Simulation summary

bare ruthenium(0001), reaction [C4H7O]* + HfCp(NMe2)3 → NMe2* + [C4H7O]Hf(C5H5)(NMe2)2* (HfCp(NMe2)3 = (cyclopentadienyl)tris(dimethylamido)hafnium) at a full inhibitor layer of butanal (bound by butanal → C4H7O* + ½ H2; 3.8 per nm²), simulation cell cross-section 1.57 nm² by optB88-vdW//r²SCAN+rVV10 (remark: not checked against measurements; an unconfirmed saddle) => transition-state energy (relative to the separated reactants) 1.86 eV, activation barrier (from the adsorbed state) 2.82 eV
a-Al2O3 with an OH site density of 7.2 sites/nm², reaction O-H* + Ru(tmm)(CO)3 → O-Ru(CO)3(tmm·H)* (Ru(tmm)(CO)3 = tricarbonyl(trimethylenemethane)ruthenium) at a full inhibitor layer of acetylacetone (enol) (bound by Hacac + OH* → C5H7O2* + H2O; 3.6 per nm²), simulation cell cross-section 1.11 nm² by ωB97M-V//r²SCAN+rVV10 (remark: not checked against measurements; a higher saddle may lie on the way; a surface atom is drawn up, over an unknown barrier; an unconfirmed saddle; one patch of a glass that a learned potential made; the slab has a lower form) => transition-state energy (relative to the separated reactants) 2.15 eV, activation barrier (from the adsorbed state) 2.80 eV, shift of the transition-state energy by the inhibitor (inhibited less uninhibited surface, each at its best site) 1.51 eV
amorphous Si3N4 with 4.3 NH2 and 4.3 NH per nm², reaction MoO2Br2 → MoO2Br2* (in which the surface's Si-N bond parts) at a full inhibitor layer of acetic acid (bound by AcOH + NH2* → C2H3O2* + NH3; 4.3 per nm²), 1.16 nm² cell by HSE06-D3(BJ)//r²SCAN+rVV10 (remark: not checked against measurements; its edge-sharing tetrahedra may be unusually reactive; one patch of a glass that a learned potential made; the slab has a lower form) => transition-state energy (relative to the separated reactants) -0.20 eV, activation barrier (from the adsorbed state) 0.94 eV, shift of the transition-state energy by the inhibitor (inhibited less uninhibited surface, each at its best site) 0.23 eV, reaction energy (from the separated reactants to the adsorbed products) -1.14 eV
SiO2 glass, reaction Si-O + HCl → Si-Cl + H-O of one molecule with one Si-O bond, attack at the Si of one SiO4 unit, 1.61 Å bond taken as typical, leaving O shared by 2 Si with a bridging angle of 158° by r²SCAN+rVV10 (remark: barely checked against measurements; a learned potential made the glass; probably about 0.2 eV too low, to judge by coupled cluster on molecules) => transition-state energy (relative to the free gas and the empty glass) 1.50 eV, activation barrier (from the molecule's lowest state beside the bond) 1.50 eV
bare tungsten(110), reaction [C2H3O2]* + Mo(C6H6)2 → [C2H3O2]Mo(C6H6)* + C6H6 at a full inhibitor layer of acetic acid (bound by AcOH → C2H3O2* + ½ H2; 7.4 per nm²), less one molecule per cell,, simulation cell cross-section 1.48 nm² by r²SCAN+rVV10 (remark: not checked against measurements; a lower path may exist; a structure isn't fully relaxed; from a constrained structure, not a true saddle; the top may be a constrained point on the way into the layer; the true top may be higher) => transition-state energy (relative to the separated reactants) 2.66 eV